DFT results

With r²SCAN+rVV10, we obtain for the (110) surface plane of MgZrCo$_{2}$ (Fm-3m) (d$_{slab}$ = 4.3 Å) a surface energy of 2.08 J/m2.
Calculations on TiCo (P4/mmm) with r2SCAN yield a volume of 13.3 Å³/atom.
With HSE06, we obtain for the (11-20) surface plane of K$_{5}$AuP$_{2}$ (R-3m) (d$_{slab}$ = 8.3 Å) an ionization energy of 2.58 eV.
With optB86b-vdW, we obtain for the (10-11) surface of RaAs2O6 (P-31m) (10.4 Å film) a computed smallest direct gap of 3.083 eV.
Calculations on Ag substituting for Pd in CaMg8Pd4 (C2/m) (1 in 8) with r²SCAN+D3(BJ)-ATM yield a substitution energy of 1.09 eV.
With r2SCAN, we obtain for a neutral vacancy on the Ga sublattice (V$_{Ga}$) (site 1 of 2) in MnGa$_{2}$O$_{4}$ (I-4) (35 atoms per supercell) a net spin moment of the cell of 22 μB and a largest spin moment on one atom of 4.234 μB.
With r2SCAN, we obtain for a Cd-for-Al substitution (Cd$_{Al}$) in InAlTe$_{3}$ (Cc) (substitution level 1/6) a net spin moment of the cell of 0.999 μB and a largest spin moment on one atom of 0.258 μB.
With LDA, we obtain for CsRbCa$_{2}$H$_{6}$ (Fm-3m) a mean electron mass of 0.44 m_e.
Calculations on BaCaRh6Ge4 (P6/mmm) with PBEsol yield an energy of formation of -0.69 eV/atom.
Calculations on Pd substituting for Pt in Fr2PtH2 (I4/mmm) (1 in 5) with PBEsol yield a substitution energy of 0.25 eV.
Calculations on a Zn-for-Al substitution (Zn$_{Al}$) (site 2 of 2) in Sc$_{3}$Ga$_{3}$Al$_{2}$N$_{8}$ (Cmm2) (substitution level 1/4) with HSE06 yield a computed gap between filled and empty levels of 0.000 eV.
With HSE06, we obtain for ZrCo$_{3}$Si$_{2}$ (C2/m) a density of states within about 0.4 eV of the Fermi level of 0.369 states/eV per atom.
Calculations on Au$_{3}$SbBi$_{2}$ (Cmcm) with HSE06 yield a computed band gap of 0.00 eV.
With r²SCAN+D3(BJ), we obtain for WMo3Se7Te (P3m1) a lattice constant a of 3.327 Å and a lattice constant c of 26.33 Å.
Calculations on Ni$_{2}$CuAl$_{5}$ (R3m) with r²SCAN+rVV10 yield a volume of 13.5 Å³/atom.
Calculations on BaMgS$_{2}$O$_{8}$ (R-3) with SevenNet-0+D3(BJ) (machine-learned potential) yield a bulk modulus of 56 GPa.
With MS-B86bl, we obtain for Pt substituting for Ge in chalcopyrite ZnGeP2 (I-42d) (1 in 8) (remark: doubtful: it includes the strain energy of another functional's geometry) a substitution energy of 1.13 eV.
With HSE06, we obtain for the (11-20) surface plane of Co$_{2}$NiAl$_{3}$ (P3m1) (d$_{slab}$ = 8.1 Å) a computed band gap of 0.00 eV.
With r²SCAN+rVV10, we obtain for a neutral vacancy on the Mo sublattice (V$_{Mo}$) (site 2 of 3) in TiMo$_{3}$Se$_{4}$Te$_{4}$ (P3m1) (36-atom cell, chemical potentials of the pure elements) a defect formation energy of 4.07 eV.
Calculations on a neutral vacancy on the Rh sublattice (V$_{Rh}$) (5-fold site) in SrRh$_{6}$Ge$_{3}$Si (P-6m2) (33 atoms per supercell) with r2SCAN yield a mean outward shift of the defect site's first shell of neighbours of -0.012 Å and a largest shift of a host atom of 0.061 Å.
With PBEsol, we obtain for the (100) surface plane of GdScSi (I4/mmm) (d$_{slab}$ = 4.2 Å) a density of states within about 0.2 eV of the Fermi level of 1.634 states/eV per atom, a spin polarisation near the Fermi level of -16.54 % and a largest spin moment on one atom of 7.149 μB.
With HISS, we obtain for the (110) surface plane of thortveitite-type Ca$_{2}$As$_{2}$O$_{7}$ (d$_{slab}$ = 11.1 Å) (remark: doubtful: the cells may differ in a second way, such as a distortion that only some of them made, so their differences needn't come from the stated change) an ionization energy of 8.52 eV.
With r2SCAN, we obtain for Ti$_{2}$RuAl$_{3}$ (P6$_{3}$/mmc) a density of states within about 0.4 eV of the Fermi level of 0.822 states/eV per atom.
Calculations on the (100) surface plane of ScNiC$_{2}$ (P4/nmm) (d$_{slab}$ = 6.7 Å) with SG4 (remark: doubtful: it includes the strain energy of another functional's geometry) yield a surface energy of 2.29 J/m2.